First-principles data

| formula | space group | system | functional | result |
|---|---|---|---|---|
| full-Heusler NbRu₂Ga | - | - | r2SCAN+SOC | density of states within about 0.2 eV of the Fermi level 0.046 states/eV per atom |
| Ca₂Cu₃ | P3̄m1, no. 164 | - | DFT (PBEsol) | density of states within about 0.2 eV of the Fermi level 0.555 states/eV per atom; Drude plasma energy (mean over directions) 5.136 eV; Drude plasma energy (in the basal plane) 5.438 eV; Drude plasma energy (along c) 4.473 eV; resistivity times mean free path, ρλ (mean over directions) 12.38 10⁻¹⁶ Ω m²; resistivity times mean free path, ρλ (in the basal plane) 11.37 10⁻¹⁶ Ω m² |
| BSe | R-3m | +2% biaxial strain in the (0001) plane | r2SCAN+D3(BJ) | energy relative to the unstrained cell 10.99 meV/atom; mean in-plane stress, positive in tension 5.291 GPa |
| AuAgCu₂ | I4/mmm, no. 139 | - | DFT (PBEsol) | volume 14.1 Å³/atom |